First-principles data

With revPBE+D3, we obtain for the InGaZnO4 (11-20) surface (space group R3m) (5.0 Å film) an electron affinity (EA) of 4.30 eV. Calculations on a neutral N vacancy (site 4 of 4) in Hf8N5 (space group P-4m2) (26-atom cell) with DFT-PBEsol yield a density of states within about 0.4 eV of the Fermi energy of 0.417 states/eV per atom. With PET-OMAD-S+D3(BJ) (machine-learned potential), we obtain for a nanosheet of BiSbI5Br a formation enthalpy of -0.67 eV per atom. Calculations on V(Zn)^0 in ordered Mg0.6Zn0.4O (space group R-3m) (40-atom cell) with DFT (r2SCAN) yield a total spin moment ms of the cell of 2 μB and a largest atomic spin magnetic moment of 0.214 μB. Calculations on V(Na)^0 in NaCd3 (space group Fm-3m) (32-atom cell, Cd-rich) with SevenNet-0 (machine-learned potential) yield an energy of formation of -0.18 eV. With PBE+D3(BJ), we obtain for a neutral As interstitial in cubic BAs (space group F-43m) (54-atom cell) (remark: doubtful) a total spin moment ms of the cell of 0.472 μB and a largest atomic spin magnetic moment of 0.094 μB. Calculations on Li4SO (space group P4/mmm) with DFT-PBE yield an average electronic part of the relative permittivity of 3.596, a mean long-wavelength refractive index of 1.896 and a birefringence (ne − no) of 0.009. With PW91, we obtain for the (11-20) surface of Al2NP (space group P3m1) (15.7 Å film) a theoretical smallest direct gap of 0.526 eV.